Calculations on Cd4MgS3Se2 (space group R3m, rhombohedral) with PBEsol yield a bulk modulus K of 56 GPa.
Calculations on BaMgBiF (space group P4/nmm) with SOGGA yield a me* of 0.32 m_e.
Calculations on RhRu7 (space group Fm-3m) with WC (remark: doubtful: it includes the strain energy of another functional's geometry) yield an E_f of 0.1 eV atom⁻¹.
Calculations on C10H8BCl2N2 (space group P-1) (at 1 GPa) with r2SCAN+D3(BJ)-ATM (remark: doubtful: the gap is so narrow that the bands may be crossed or inverted) yield a calculated smallest valence-to-conduction band gap at the same k-point of 0.215 eV.